Crystal & Space group & Case & measured & Method & Ionization potential [eV] \\
\hline
wurtzite ZnS & P63mc & (11-20) surface, ZnS termination above ZnS, from the bulk band edges & ZnS (phase not stated): ionisation energy 7.5 eV & HSE & 6.74 \\
Ga2AlVO6 & C2/c & (001) surface, O termination above 2 O, from the bulk band edges & - & HSE & 6.82 \\